First-principles data

| compound | symmetry | functional | ΔH_f [eV atom⁻¹] |
|---|---|---|---|
| CaRuO5 (calcium ruthenium oxide) | P1 | r2SCAN | -1.48 |
| MoMn5C2 (molybdenum manganese carbide) | Cmmm | r2SCAN | 0.07 |
| Y4FeAs4O | I4mm | r2SCAN+rVV10 | -1.85 |
| GeRuSiO6 | P42nm | r2SCAN | -1.91 |